Simulation summary

[PBEsol+D3(BJ)] NaAg₂SbBr₆ [R3, No. 146], neutral antisite Na on the Ag sublattice (site 2 of 2), 30-site supercell, all Δμ = 0 relative to the elemental phases (remark: doubtful: it includes the strain energy of another functional's geometry): formation energy = -2.94 eV